1. amorphous SiO2 with 4.1 OH per nm², MoCl5 adsorbed on a full inhibitor layer of (tert-butyl)(dimethylamino)dimethylsilane (bound by SiMe2(tBu)(NMe2) + H* → SiC6H15* + C2H7N; 2.1 per nm²), less one molecule per cell,, 1.45 nm² cell, gas at 10 Pa: transition-state theory on r2SCAN+rVV10 (remark: not checked against measurements; one patch of a glass that a learned potential made; the slab has a lower form; with estimated vibrations) base-10 logarithm of the equilibrium fractional coverage of the intact adsorbate at 400 °C, without reactions -7.9
2. amorphous Si3N4 with 4.3 NH2 and 4.3 NH per nm², tetrakis(dimethylamido)hafnium adsorbed on a full inhibitor layer of acetylacetone (enol) (bound by Hacac + NH2* → C5H7O2* + NH3; 3.4 per nm²), 1.16 nm² cell, gas at 10 Pa: transition-state theory on HSE06-D3(BJ)//r2SCAN+rVV10 (remark: not checked against measurements; one patch of a glass that a learned potential made; the slab has a lower form; with estimated vibrations) base-10 logarithm of the equilibrium fractional coverage of the intact adsorbate at 250 °C, without reactions -11.1
3. clean ruthenium (0001) surface, tricarbonyl(trimethylenemethane)ruthenium adsorbed on a full inhibitor layer of trichloro(propyl)silane (bound by Si(nPr)Cl3 → SiC3H7Cl* + 2 Cl*; 1.3 per nm²), less one molecule per cell,, in-plane cell area 1.57 nm², pressure of the gas 10 Pa: transition-state theory on rev-vdW-DF2//r2SCAN+rVV10 (remark: not checked against measurements; with estimated vibrations) base-10 logarithm of the equilibrium fractional coverage of the intact adsorbate at 250 °C, without reactions 0.0
4. amorphous Al2O3 (7.2 OH per nm²) with Mo(NMe2)4 chemisorbed at a surface O-H site as O-Mo(NMe2)3* after loss of one dimethylamine molecule, H2 adsorbed, in-plane cell area 1.11 nm², pressure of the gas 10 Pa: transition-state theory on HSE06-D3(BJ)//r2SCAN+rVV10 (remark: not checked against measurements; a structure isn't fully relaxed; its electronic state is in doubt; one patch of a glass that a learned potential made; the precursor's own reaction is doubtful; the slab has a lower form) base-10 logarithm of the equilibrium fractional coverage of the intact adsorbate at 250 °C, without reactions -8.5